Simulation summary

DFT-r2SCAN run on MgIn4Sn5 (P4/mmm) finished: plasma frequency ωp = 8.75 eV, √⟨v_F²⟩ = 12.6 ×10⁵ m/s, ρλ = 8.45 ×10⁻¹⁶ Ω m², ħω_p,min = 8.45 eV, maximum plasma frequency = 9.32 eV, product of resistivity and electron mean free path along the most favourable axis = 7.70 ×10⁻¹⁶ Ω m²
DFT-r2SCAN run on Pd₃Si₂Sr (P6/mmm, no. 191) finished: plasma frequency ωp = 4.99 eV, √⟨v_F²⟩ = 5.77 ×10⁵ m/s, ρλ = 13.0 ×10⁻¹⁶ Ω m², ħω_p,min = 3.88 eV, maximum plasma frequency = 6.67 eV, product of resistivity and electron mean free path along the most favourable axis = 8.18 ×10⁻¹⁶ Ω m²
DFT-r2SCAN run on AuBa₃Pt₈ (R3m, no. 160) finished: plasma frequency ωp = 3.83 eV, √⟨v_F²⟩ = 4.10 ×10⁵ m/s, ρλ = 15.6 ×10⁻¹⁶ Ω m², ħω_p,min = 3.76 eV, maximum plasma frequency = 3.86 eV, product of resistivity and electron mean free path along the most favourable axis = 14.6 ×10⁻¹⁶ Ω m²
DFT-r2SCAN run on BaCu2Zn (R3m) finished: plasma frequency ωp = 5.03 eV, √⟨v_F²⟩ = 5.98 ×10⁵ m/s, ρλ = 13.2 ×10⁻¹⁶ Ω m², ħω_p,min = 3.16 eV, maximum plasma frequency = 5.74 eV, product of resistivity and electron mean free path along the most favourable axis = 10.9 ×10⁻¹⁶ Ω m²
DFT-r2SCAN run on Au₂In₃PtY₃ (P6̄2m, no. 189) finished: plasma frequency ωp = 3.80 eV, √⟨v_F²⟩ = 5.41 ×10⁵ m/s, ρλ = 19.2 ×10⁻¹⁶ Ω m², ħω_p,min = 2.65 eV, maximum plasma frequency = 5.42 eV, product of resistivity and electron mean free path along the most favourable axis = 9.36 ×10⁻¹⁶ Ω m²
DFT-r2SCAN run on LaYCo4B4 (P4/mmm) finished: plasma frequency ωp = 3.32 eV, √⟨v_F²⟩ = 3.56 ×10⁵ m/s, ρλ = 17.3 ×10⁻¹⁶ Ω m², ħω_p,min = 3.11 eV, maximum plasma frequency = 3.70 eV, product of resistivity and electron mean free path along the most favourable axis = 14.0 ×10⁻¹⁶ Ω m²
DFT-r2SCAN run on BiCMg₂Y (P4/mmm, no. 123) finished: plasma frequency ωp = 2.11 eV, √⟨v_F²⟩ = 6.26 ×10⁵ m/s, ρλ = 71.9 ×10⁻¹⁶ Ω m², ħω_p,min = 1.62 eV, maximum plasma frequency = 2.32 eV, product of resistivity and electron mean free path along the most favourable axis = 61.6 ×10⁻¹⁶ Ω m²
r2SCAN+rVV10 run on La4Sb2PS (P2/m) finished: plasma frequency ωp = 3.13 eV, √⟨v_F²⟩ = 6.28 ×10⁵ m/s, ρλ = 31.6 ×10⁻¹⁶ Ω m², ħω_p,min = 3.08 eV, maximum plasma frequency = 3.18 eV, product of resistivity and electron mean free path along the most favourable axis = 30.6 ×10⁻¹⁶ Ω m²
DFT-r2SCAN run on AgGa₃Y₂ (Fmmm, no. 69) finished: plasma frequency ωp = 3.84 eV, √⟨v_F²⟩ = 5.05 ×10⁵ m/s, ρλ = 18.0 ×10⁻¹⁶ Ω m², ħω_p,min = 3.60 eV, maximum plasma frequency = 4.19 eV, product of resistivity and electron mean free path along the most favourable axis = 14.7 ×10⁻¹⁶ Ω m²
DFT-r2SCAN run on In₂Mg₇Zn₂ (C2/m, no. 12) finished: plasma frequency ωp = 5.69 eV, √⟨v_F²⟩ = 8.53 ×10⁵ m/s, ρλ = 14.0 ×10⁻¹⁶ Ω m², ħω_p,min = 5.29 eV, maximum plasma frequency = 6.15 eV, product of resistivity and electron mean free path along the most favourable axis = 12.5 ×10⁻¹⁶ Ω m²
DFT-r2SCAN run on Au₃Sn₈Sr₃ (C2/m, no. 12) finished: plasma frequency ωp = 3.36 eV, √⟨v_F²⟩ = 5.92 ×10⁵ m/s, ρλ = 27.8 ×10⁻¹⁶ Ω m², ħω_p,min = 2.16 eV, maximum plasma frequency = 4.35 eV, product of resistivity and electron mean free path along the most favourable axis = 17.4 ×10⁻¹⁶ Ω m²
DFT-r2SCAN run on Ag₄Cl₇Li (Cm, no. 8) finished: plasma frequency ωp = 1.69 eV, √⟨v_F²⟩ = 2.10 ×10⁵ m/s, ρλ = 41.2 ×10⁻¹⁶ Ω m², ħω_p,min = 0.26 eV, maximum plasma frequency = 2.86 eV, product of resistivity and electron mean free path along the most favourable axis = 15.1 ×10⁻¹⁶ Ω m²
DFT-r2SCAN run on Fe₅MgRh₆ (Immm, no. 71) finished: plasma frequency ωp = 4.49 eV, √⟨v_F²⟩ = 4.35 ×10⁵ m/s, ρλ = 16.5 ×10⁻¹⁶ Ω m², ħω_p,min = 4.42 eV, maximum plasma frequency = 4.59 eV, product of resistivity and electron mean free path along the most favourable axis = 14.2 ×10⁻¹⁶ Ω m²
DFT-r2SCAN run on Au₁₂Cu₆Pd (R3̄, no. 148) finished: plasma frequency ωp = 6.70 eV, √⟨v_F²⟩ = 9.62 ×10⁵ m/s, ρλ = 10.9 ×10⁻¹⁶ Ω m², ħω_p,min = 6.66 eV, maximum plasma frequency = 6.78 eV, product of resistivity and electron mean free path along the most favourable axis = 10.7 ×10⁻¹⁶ Ω m²
DFT-r2SCAN run on Hf2ZrNiPd3As4 (Pm) finished: plasma frequency ωp = 0.93 eV, √⟨v_F²⟩ = 2.44 ×10⁵ m/s, ρλ = 152 ×10⁻¹⁶ Ω m², ħω_p,min = 0.69 eV, maximum plasma frequency = 1.05 eV, product of resistivity and electron mean free path along the most favourable axis = 107 ×10⁻¹⁶ Ω m²
DFT-r2SCAN run on CdLa₂Si₂ (P4/mbm, no. 127) finished: plasma frequency ωp = 2.45 eV, √⟨v_F²⟩ = 3.74 ×10⁵ m/s, ρλ = 32.7 ×10⁻¹⁶ Ω m², ħω_p,min = 2.43 eV, maximum plasma frequency = 2.47 eV, product of resistivity and electron mean free path along the most favourable axis = 29.1 ×10⁻¹⁶ Ω m²
DFT-r2SCAN run on AuBa₆Pt₂Rh (R3, no. 146) finished: plasma frequency ωp = 2.09 eV, √⟨v_F²⟩ = 3.47 ×10⁵ m/s, ρλ = 41.9 ×10⁻¹⁶ Ω m², ħω_p,min = 1.88 eV, maximum plasma frequency = 2.46 eV, product of resistivity and electron mean free path along the most favourable axis = 31.9 ×10⁻¹⁶ Ω m²
DFT-r2SCAN run on Mn₂PdRh (Cmmm, no. 65) finished: plasma frequency ωp = 4.43 eV, √⟨v_F²⟩ = 4.30 ×10⁵ m/s, ρλ = 11.4 ×10⁻¹⁶ Ω m², ħω_p,min = 4.05 eV, maximum plasma frequency = 4.82 eV, product of resistivity and electron mean free path along the most favourable axis = 9.76 ×10⁻¹⁶ Ω m²
DFT-r2SCAN run on Cu3Ag (Cmmm) finished: plasma frequency ωp = 8.33 eV, √⟨v_F²⟩ = 11.0 ×10⁵ m/s, ρλ = 8.02 ×10⁻¹⁶ Ω m², ħω_p,min = 8.19 eV, maximum plasma frequency = 8.41 eV, product of resistivity and electron mean free path along the most favourable axis = 7.51 ×10⁻¹⁶ Ω m²
DFT-r2SCAN run on URuGa5 (P4/mmm) finished: plasma frequency ωp = 2.83 eV, √⟨v_F²⟩ = 3.14 ×10⁵ m/s, ρλ = 22.3 ×10⁻¹⁶ Ω m², ħω_p,min = 2.12 eV, maximum plasma frequency = 3.13 eV, product of resistivity and electron mean free path along the most favourable axis = 19.4 ×10⁻¹⁶ Ω m²
DFT-r2SCAN run on Ba₃PdSr (Pm3̄m, no. 221) finished: plasma frequency ωp = 2.46 eV, √⟨v_F²⟩ = 4.08 ×10⁵ m/s, ρλ = 34.1 ×10⁻¹⁶ Ω m²
DFT-r2SCAN run on CuMnPd₃ (C2/c, no. 15) finished: plasma frequency ωp = 3.98 eV, √⟨v_F²⟩ = 4.98 ×10⁵ m/s, ρλ = 16.8 ×10⁻¹⁶ Ω m², ħω_p,min = 3.04 eV, maximum plasma frequency = 4.57 eV, product of resistivity and electron mean free path along the most favourable axis = 13.2 ×10⁻¹⁶ Ω m²
DFT-r2SCAN run on TiNiPt2 (P4/mmm) finished: plasma frequency ωp = 2.57 eV, √⟨v_F²⟩ = 5.10 ×10⁵ m/s, ρλ = 43.9 ×10⁻¹⁶ Ω m², ħω_p,min = 2.35 eV, maximum plasma frequency = 2.67 eV, product of resistivity and electron mean free path along the most favourable axis = 41.4 ×10⁻¹⁶ Ω m²
DFT-r2SCAN run on SrPdP (P-6m2) finished: plasma frequency ωp = 4.96 eV, √⟨v_F²⟩ = 7.20 ×10⁵ m/s, ρλ = 15.7 ×10⁻¹⁶ Ω m², ħω_p,min = 1.55 eV, maximum plasma frequency = 5.97 eV, product of resistivity and electron mean free path along the most favourable axis = 11.2 ×10⁻¹⁶ Ω m²
DFT-r2SCAN run on BaRh₂Zn₃ (Cmcm, no. 63) finished: plasma frequency ωp = 2.49 eV, √⟨v_F²⟩ = 3.57 ×10⁵ m/s, ρλ = 30.9 ×10⁻¹⁶ Ω m², ħω_p,min = 1.77 eV, maximum plasma frequency = 3.09 eV, product of resistivity and electron mean free path along the most favourable axis = 22.1 ×10⁻¹⁶ Ω m²
r2SCAN+rVV10 run on Ag₂As₄Ba₃ (C2/m, no. 12) finished: plasma frequency ωp = 1.38 eV, √⟨v_F²⟩ = 4.58 ×10⁵ m/s, ρλ = 138 ×10⁻¹⁶ Ω m², ħω_p,min = 0.46 eV, maximum plasma frequency = 2.09 eV, product of resistivity and electron mean free path along the most favourable axis = 71.0 ×10⁻¹⁶ Ω m²
DFT-r2SCAN run on VH2 (I4/mmm) finished: plasma frequency ωp = 3.97 eV, √⟨v_F²⟩ = 3.08 ×10⁵ m/s, ρλ = 10.4 ×10⁻¹⁶ Ω m², ħω_p,min = 3.92 eV, maximum plasma frequency = 4.00 eV, product of resistivity and electron mean free path along the most favourable axis = 9.29 ×10⁻¹⁶ Ω m²
DFT-r2SCAN run on Ni₄SiZn (C2/m, no. 12) finished: plasma frequency ωp = 5.27 eV, √⟨v_F²⟩ = 4.69 ×10⁵ m/s, ρλ = 8.73 ×10⁻¹⁶ Ω m², ħω_p,min = 5.02 eV, maximum plasma frequency = 5.44 eV, product of resistivity and electron mean free path along the most favourable axis = 8.23 ×10⁻¹⁶ Ω m²
DFT-r2SCAN run on Ca₂Ge₃Pt₄Ta (P4̄m2, no. 115) finished: plasma frequency ωp = 2.51 eV, √⟨v_F²⟩ = 2.65 ×10⁵ m/s, ρλ = 22.7 ×10⁻¹⁶ Ω m², ħω_p,min = 2.34 eV, maximum plasma frequency = 2.59 eV, product of resistivity and electron mean free path along the most favourable axis = 21.0 ×10⁻¹⁶ Ω m²
DFT-r2SCAN run on Nb₂RuZr (Immm, no. 71) finished: plasma frequency ωp = 5.66 eV, √⟨v_F²⟩ = 6.58 ×10⁵ m/s, ρλ = 10.6 ×10⁻¹⁶ Ω m², ħω_p,min = 4.40 eV, maximum plasma frequency = 6.34 eV, product of resistivity and electron mean free path along the most favourable axis = 8.74 ×10⁻¹⁶ Ω m²
DFT-r2SCAN run on C₂PSTa₄ (P6̄m2, no. 187) finished: plasma frequency ωp = 5.03 eV, √⟨v_F²⟩ = 6.52 ×10⁵ m/s, ρλ = 13.6 ×10⁻¹⁶ Ω m², ħω_p,min = 3.54 eV, maximum plasma frequency = 5.63 eV, product of resistivity and electron mean free path along the most favourable axis = 10.9 ×10⁻¹⁶ Ω m²
DFT-r2SCAN run on Ga₅MgRh₂ (Immm, no. 71) finished: plasma frequency ωp = 4.38 eV, √⟨v_F²⟩ = 5.99 ×10⁵ m/s, ρλ = 17.8 ×10⁻¹⁶ Ω m², ħω_p,min = 4.01 eV, maximum plasma frequency = 4.98 eV, product of resistivity and electron mean free path along the most favourable axis = 15.8 ×10⁻¹⁶ Ω m²